Calculated properties

(2×1)-reconstructed Si0.5Ge0.5(100) with each dimer atom capped by a single H, surface Ge atom (bonded to 2 H and 2 Ge; 0.1 Å above the adsorbate-free surface's top heavy atom) beside intact adsorbed O3, coverage 0.82 × 10¹⁴ cm⁻² / r²SCAN+rVV10 (remark: one random arrangement of the alloy; at best metastable, as a reacted form is lower; a bond of the surface opens) / distance from Ge to its nearest bonded H neighbour: 1.53 Å / largest bond length d(Ge–H): 1.54 Å / lower end of the Ge–Ge bond-length range: 2.42 Å / maximum bond distance r_max(Ge–Ge): 2.43 Å